First-principles data

[RPBE] a single Sn adatom at a close-packed step of Rh(100) (remark: the same calculation in r2SCAN+rVV10 missed its lab check on barriers): hopping barrier on the upper terrace = 0.637 eV, hopping barrier along the step's foot = 0.446 eV, barrier for descending the step by a hop, from its upper edge = 0.913 eV, Ehrlich-Schwoebel barrier by a hop (descent saddle less terrace saddle) = 0.350 eV, barrier for descending the step by exchange, from its upper edge = 1.205 eV, Ehrlich-Schwoebel barrier by exchange (descent saddle less terrace saddle) = 0.642 eV